{"formula": "VPt3Zn2", "case": "(110) slab, about 8 Å thick ({110} on the underlying tetragonal axes), with Pd for the outermost Pt", "xc": "DFT (PBEsol)", "E_vac − E_F [eV]": 4.63}
{"formula": "orthorhombic SnSi5C3Ge3", "sg": "Pmm2", "case": "neutral Sn antisite on the Si site (SnSi) (site 4 of 5), 48-atom cell", "xc": "r2SCAN+SOC", "DOS within ~0.4 eV of E_F [states/eV per atom]": 0.081}
{"formula": "monoclinic MgSn5Te6", "sg": "C2/m", "xc": "HISS", "electron effective mass m* [m_0]": 0.21}
{"formula": "trigonal Hf3Zr2Se6Te4", "sg": "P3m1", "case": "Zr-site vanadium (site 1 of 2), 1 in 6", "xc": "DFT (PBEsol)", "DOS within ~0.4 eV of E_F [states/eV per atom]": 0.255, "degree of spin polarisation around E_F [%]": 23.53, "net μ_spin per cell [Bohr magnetons]": 1.459, "highest spin moment of any atom [Bohr magnetons]": 1.948}
{"formula": "tetragonal MgAu6Ge", "sg": "P4/mmm", "case": "Ge-site As (AsGe), 1 in 4", "xc": "TASK", "DOS within ~0.4 eV of E_F [states/eV per atom]": 0.290}
{"formula": "tetragonal ordered Sr3In0.5Al0.5", "sg": "I4/mmm", "xc": "DFT (PBEsol)", "C33 [GPa]": 24.31, "C44 [GPa]": 14.02, "Hill-averaged Poisson ratio": 0.239, "polycrystalline longitudinal elastic wave velocity v_l [km/s]": 3.168, "transverse wave speed c_T in a polycrystalline solid [km/s]": 1.855, "θ_D^el [K]": 177.1}
{"formula": "rhombohedral Fe4CoGa2", "sg": "R-3m", "case": "Fe-site Os (OsFe) (next to 3 Co, 7 Fe and 4 Ga), 1 in 16", "xc": "r2SCAN+rVV10", "remark": "doubtful: it includes the strain energy of another functional's geometry", "energy of substitution [eV]": 0.35}
{"formula": "tetragonal CoPt5", "sg": "P4/mmm", "xc": "r2SCAN meta-GGA", "DOS within ~0.2 eV of E_F [states/eV per atom]": 1.139, "degree of spin polarisation around E_F [%]": -23.19, "highest spin moment of any atom [Bohr magnetons]": 2.199}
{"formula": "orthorhombic ordered CdS0.5Se0.5", "sg": "I212121", "case": "neutral Se vacancy defect (VSe) (site 2 of 2), 32-atom cell, from the pure elements", "xc": "DFT-LDA", "remark": "doubtful: it includes the strain energy of another functional's geometry", "E_form [eV]": 3.63}
{"formula": "orthorhombic Sr2Pt3AuGa4", "sg": "C222", "case": "Ga-site Si (SiGa) (site 2 of 3), 1 in 12", "xc": "DFT (PBEsol)", "DOS within ~0.4 eV of E_F [states/eV per atom]": 0.497}
{"formula": "tetragonal BeSnSb2", "sg": "I-42d", "xc": "r2SCAN meta-GGA", "mean atomic volume [A^3/atom]": 28.2}
{"formula": "orthorhombic Y3Pd3ZnCd2", "sg": "Amm2", "xc": "optPBE-vdW", "remark": "doubtful: it includes the strain energy of another functional's geometry", "ΔH_f [eV/atom]": -0.73}